Simulation summary

[PBEsol0] Ge1 Ni2 O4 [Fd-3m]: max. atomic spin moment ms = 1.700 μ_B [observed: ordered moment 2.2 μB (cubic, for Ni, 4.2 K)]
[rigid-ion Morse (force field)] ScAlO3 [C2/m], +1.5% biaxial strain in the (001) plane, other dimensions held: strain energy = 6.711 meV atom⁻¹, mean in-plane normal stress in the tension-positive convention = 6.616 GPa
[DFT-PBE] Ge3 Lu3 Ni2 [Cmcm]: a-axis length = 4.150 Å, b lattice parameter = 10.08 Å, c lattice constant = 13.82 Å
[DFT-PBEsol] Mo1 Ru4 [P-6m2], biaxial ε∥ = -1%, (0001) plane: strain perpendicular to the (0001) plane = 0.630 %